Computed values

excess carbon atom in a-WN, one supercell, at the highest saddle point of the lowest-barrier percolating path, neighbors N 1.81, W 2.02, W 2.06, W 2.08, W 2.14, W 2.28 Å, no zero-point energy | PBEsol on rescaled r2SCAN geometries (remark: not checked against measurements; a most stable site has a host atom moved to another place, and a lower one may have been missed; an unconverged hop may be higher; for H in metallic glasses such barriers are mostly above the measured ones; a learned potential made the glass) | activation energy of diffusion: 3.22 eV
excess sulfur atom in a-Ti37Al27C36, mean over sampled cells, zero-point vibrations neglected | PBEsol on rescaled r2SCAN geometries (remark: not checked against measurements; a site's energy may be too low, if the glass itself settled; a cell of the glass isn't fully settled; the settled glass's own saddles weren't calculated, which makes the barrier unsure; a most stable site has a host atom moved to another place, and a lower one may have been missed; the glass itself settled at a site, which makes this unsure; for H in metallic glasses such barriers are mostly above the measured ones; a learned potential made the glass) | activation energy of diffusion: 2.14 eV
excess sulfur atom in a-Ta2N, in one cell, at the highest saddle of the easiest endless path, with nearby atoms Ta 2.23, Ta 2.26, Ta 2.30, Ta 2.53, Ta 2.68 Å away, without zero-point energy | PBEsol on rescaled r2SCAN geometries (remark: not checked against measurements; a most stable site has a host atom moved to another place, and a lower one may have been missed; for H in metallic glasses such barriers are mostly above the measured ones; a learned potential made the glass) | activation energy of diffusion: 4.56 eV
excess nitrogen atom in a-Ti35Si22N43, single model, transition state limiting the easiest long-range path, neighbours Si (1.71 Å), Ti (1.92 Å), Ti (2.15 Å), ZPE not included | PBEsol on rescaled r2SCAN geometries (remark: not checked against measurements; a most stable site has a host atom moved to another place, and a lower one may have been missed; exchange with the host's own atoms wasn't searched, and may be easier; for H in metallic glasses such barriers are mostly above the measured ones; a learned potential made the glass) | activation energy of diffusion: 2.95 eV
excess chlorine atom in a-TiSi, one supercell, highest-energy transition state of the easiest percolating path, with Ti atoms at 2.18, 2.24 and 2.35 Å, ZPE not included | RPBE on rescaled r2SCAN geometries (remark: not checked against measurements; a site's energy may be too low, if the glass itself settled; a most stable site has a host atom moved to another place, and a lower one may have been missed; one hop may have a higher saddle; for H in metallic glasses such barriers are mostly above the measured ones; a learned potential made the glass) | activation energy of diffusion: 2.68 eV